DFT results

r²SCAN+U+rVV10 gives HgWCl₄ (P1̄) an effective mass of electrons of 3.50 m₀. r²SCAN+rVV10 predicts that (N2H6)(BF4)2 (P-1) has an effective mass of electrons of 1.70 m₀. r²SCAN gives Sr₃GaRhO₆ (R3̄c) an effective mass of electrons of 0.54 m₀. r²SCAN gives Cs₂NaPu₃O₁₂ (R3̄m) an effective mass of electrons of 2.20 m₀. r²SCAN+rVV10 predicts that Ba2HfSe3S (Immm) has an effective mass of electrons of 0.27 m₀. r²SCAN gives K₃ScSb₂O₆ (P3̄m1) an effective mass of electrons of 0.81 m₀. r²SCAN gives Rb3AsF6 (R3) an effective mass of electrons of 2.20 m₀. r²SCAN gives Fr₃Na₂F₅ (I4/mmm) an effective mass of electrons of 0.39 m₀.